near-interfacial O_i defect in the a-SiO2/single-layer MoS2 heterostructure, 0.1 Å into the monolayer MoS2 from interface 1, bonded to 1 S at charge 0, bonded to 1 S at charge -2; HSE06+D3(BJ) (remark: one site in one model; includes a wider rearrangement of the stack; not converged with the cell's size; a charge may be bound only by the small cell; this method missed its lab check); defect effective U parameter centered on charge state -1 0.18 eV
aqueous cleavage of the Ge-Ge bond of Ge(GeH3)(OH)2-GeH3 (a cluster model of germanium) by HF with HCl, 3 further explicit waters, etchant at 1 mol/L, its parts already together, associative path; PBE0-D3(BJ)/SMD//B3LYP-D4 (remark: this method missed its lab check; ωB97M-V's barriers for Ge and SiGe are far above those from measured etch rates); decadic logarithm of the Eyring–Polanyi rate per bond in s⁻¹ at 25 °C with the pre-formed etchant complex at 1 mol dm⁻³ -11.8
reaction Ru(MeCp)2* → Ru(MeCp)* + (MeCp)* on Ru(0001) precovered with 1.3 (MeCp) per nm², 1.59 nm² cell; r2SCAN+rVV10//rev-vdW-DF2 (remark: the same calculation in rev-vdW-DF2 missed its lab check on clean surfaces' barriers; the clean surface was searched harder than the layer; DFT didn't follow the whole path; the clean surface's value is doubtful); ΔETS relative to the clean surface (gas-phase reference for both) 0.63 eV
Cu (copper) (space group Fm-3m), in shear on (111) along [1-10], other stresses relaxed; RPBE; true shear stress at a shear strain of 1.4% 0.43 GPa; true shear stress at a shear strain of 3.5% 1.04 GPa; true shear stress at a shear strain of 7% 1.86 GPa; true shear stress at a shear strain of 10.5% 2.30 GPa; true shear stress at a shear strain of 12.2% 2.37 GPa; true shear stress at a shear strain of 14% 2.34 GPa
h-boron nitride, pair made of Mg at the B position and a vacancy on the N sublattice, at the measured lattice, charge +1, spin 1/2, about Cs symmetry, nucleus: N with 2 B at 1.42 Å and 1 Mg at 1.98 Å, with the most spin, mean of 2 alike; DD-PBE0 on HSE06 geometries; ¹⁴N Fermi contact hyperfine constant 45.0 MHz; ¹⁴N anisotropic hyperfine constant b (A∥ = a + 2b) 21.3 MHz; ¹⁴N quadrupole coupling constant e²qQ/h 2.17 MHz; Voronoi spin population of the atom 0.408 electrons
amorphous Ga-Zn mixed oxide with a molar Ga-to-Zn ratio of 1:1, Zn atom (bonded to 4 O at 1.94 to 2.11 Å), defect-free, quenched sample 3; r²SCAN (remark: such values missed their lab check; a learned potential made the glass; the sign means little, as η is near 1); ⁶⁷Zn quadrupole coupling constant (C_Q) 28.4 MHz; EFG asymmetry parameter η 0.97
gaseous Pt(CO)2(py), name: dicarbonyl(pyridine)platinum; ωB97X-D3(BJ); Hirshfeld charge of the platinum atom 0.05 e; Hirshfeld group charge per coordinated carbonyl -0.12 e; q_Hirshfeld(C5H5N) 0.19 e
the reaction HCl* → Cl* + H* on Si-terminated PtSi(011) (axes b < a < c) precovered with 10.1 F per nm², 1.58 nm² cell; harmonic transition-state theory on rev-vdW-DF2 (remark: this method missed its lab check on clean surfaces' barriers; the layer has a lower arrangement that the search missed; the barrier may be far too high, as the path may not begin at the reactant's lowest pose; the surface itself rearranges; counts from the reactant's rearranged layer; the top may be too high, as its layer is in a higher form than the reactant's; may include a further rebuilding of the surface; the saddle is mainly another motion than the bond's breaking); log10(sr) at 300 °C, with sr the reactive sticking coefficient without blocking by the layer -6.4
bare TiSi2 (001) substrate (C54 phase), O atom (bonded to 2 Si and Ti of the surface) of reacted SO2 (split into 2 × O (on Si and Ti) and S (on Si and Ti)), coverage 0.64 per nm²; PBEsol ΔSCF on r2SCAN+rVV10 geometries (remark: not checked against measurements; the thin slab distorts; the surface is metastable, as it has a lower form; other products may be lower); O 1s binding energy shift relative to O bonded to S in gas-phase SO2 (work function of the adsorbate-free surface added) -4.66 eV
amorphous SiO2 surface carrying 4.1 × 10¹⁴ OH/cm², band of the antisymmetric Si-O stretch of OH bonded to Si (mixed with the bend of OH bonded to Si; one mode per cell) at the reacting site before the step O-H* + SiMe3Cl → O-SiMe3* + HCl, 1.5 nm² cell; rev-vdW-DF2 (remark: one small patch, and a learned potential made the glass); bond length averaged over the stretching bonds 1.624 Å
monoclinic zirconia (space group P21/c), pair made of Hf at the Zr position and Ti at the Zr position, charge -2, spin 1, about C1 symmetry, nucleus: Ti with 7 O at 2.15 to 2.34 Å, part of the defect and with the most spin; DD-PBE0 on HSE06 geometries; Voronoi spin population of the atom 1.555 electrons
AlGa3P4 (space group P-43m), Pb at the Ga position, an ordered alloy; DD-RSH-CAM (remark: this method missed its lab check on levels); ZPL (h⁺ capture at q = 0) 1.82 eV; lattice relaxation energy for hole capture by the 0 charge state 0.20 eV; avg. phonon energy (h⁺ capture at q = 0) 40 meV; Huang–Rhys factor (lower bound) for hole capture in the 0 charge state 5.1; classical barrier ΔEb for non-radiative hole capture in the 0 charge state 3.24 eV; vertical emission energy for radiative hole capture by the 0 state 1.61 eV
amorphous 10:1:1 indium-gallium-zinc oxide, Ga atom (bonded to 4 O; 3.18 Å from the defect) at interstitial H (charge -1; as H on metal; nearest metals In at 1.8 Å, In at 2.8 Å, Zn at 2.9 Å, Ga at 3.2 Å and In at 3.2 Å); HSE06 on r2SCAN geometries (remark: such values missed their lab check; a learned potential made the glass; usually not the lowest form at this charge; includes a lasting rearrangement of the glass); ⁷¹Ga quadrupolar coupling constant C_Q -10.6 MHz
commensurately grown Si0.5Ge0.5 on the (001) surface of silicon, Ge atom (bonded to 3 Si at 2.39 to 2.48 Å; 2.0 Å from the defect's centre; 7.8 Å into the Si0.5Ge0.5 from the other interface) at a Si vacancy (charge -2; 7.7 Å into the Si0.5Ge0.5 from the interface) in a stack; HSE06 ΔSCF (remark: atoms' shifts narrowly missed their lab check; one small model of the interface; not converged with the cell's size); Ge 2p binding energy shift with respect to the same atom without the defect -1.07 eV
C migration along the coincidence-lattice interface of Ir(111) with Si-terminated 3C-SiC(111), matched at 4:3 surface cells, rotated by 30°, SiC strained by 1.9% and 1.9%; RPBE (remark: the same calculation in r2SCAN missed its lab check; an idealized interface); [-101] diffusion activation energy, migration plus any defect formation 1.22 eV; [1-21] diffusion activation energy, migration plus any defect formation 1.22 eV; activation energy difference relative to bulk diffusion, along the easiest direction -0.26 eV; activation energy in the easiest direction minus the bulk value, plus the segregation energy -1.02 eV
clean Al(111) surface after addition of 14.5 Cl/nm², recoil ejection of AlCl from the surface, kick along the outward normal to the group fragment of 1 Al and 1 Cl as a whole with ligands that it shared with its neighbours, which has 8 Al-Al and 1 Cl-Al bonds to the surface and whose Al lies 5.68 Å below the highest atom, 0.83 nm² cell at 0 K, one trajectory after a recoil of 11.31 eV, the departing fragment being the kicked atoms with any ligands that hung on them, less any that have broken away; r2SCAN molecular dynamics; m_sph of the departing fragment at t = 8.97 fs 0.00 Bohr magnetons; m_sph of the departing fragment at t = 18.46 fs 0.00 Bohr magnetons; m_sph of the departing fragment at t = 28.52 fs 0.00 Bohr magnetons; m_sph of the departing fragment at t = 41.18 fs 0.00 Bohr magnetons; m_sph of the departing fragment at t = 59.81 fs 0.00 Bohr magnetons; m_sph of the departing fragment at t = 83.73 fs 0.00 Bohr magnetons